DFT results

Within PBE0-D3(BJ), gaseous PBr2 is found to have a P-Br distance (centre to ligand) of 2.199 Å, an intrinsic atomic orbital charge on the central P of 0.27 e and a Bader charge on the central P of 0.72 e.